Task: estimate the HSE06@PBE result for a (100) slab of stishovite (silicon dioxide) in P4_2/mnm (8.4 Å thick layer).
Answer: CBM depth below vacuum 3.38 eV
In the lab, SiO2 (amorphous) shows an electron affinity of 0.9 eV (298 K).

Task: estimate the GGA-PBEsol result for a (100) slab of orthorhombic AlN3Sc2 in Cmc2_1 (10.6 Å thick layer).
Answer: CBM depth below vacuum 1.84 eV

Task: estimate the MS2 result for an isolated sheet of GeHf2O6Sn (remark: doubtful).
Answer: CBM depth below vacuum 2.81 eV

Task: estimate the PBEsol+U result for a (100) slab of orthorhombic titanium orthosilicate (TiSiO4) in Cmmm (9.4 Å thick layer).
Answer: CBM depth below vacuum 6.43 eV

Q: What does GGA-PBEsol give for the (100) surface of GeSi3 in C2 (10.1 Å film, hydrogen-capped)?
A: The CBM depth below vacuum is 3.85 eV.

Q: What does HSE06@PBE give for a (110) slab of gallium(III) arsenide (GaAs) (16.3 Å thick layer)?
A: The CBM depth below vacuum is 3.95 eV.
In experiments on it, the electron affinity is 4.07 eV (single crystal, (110) face, photoelectric threshold minus gap).

Q: What does DFT-LDA give for a (001) slab of rock-salt aluminum nitride (12.2 Å thick layer)?
A: The CBM depth below vacuum is 1.28 eV.
In the lab, AlN (phase not stated) shows an electron affinity of 1.9 eV (clean surface, approximate).

Task: estimate the HSE06@PBE result for a (110) slab of chalcopyrite silver gallium telluride (8.9 Å thick layer).
Answer: CBM depth below vacuum 3.68 eV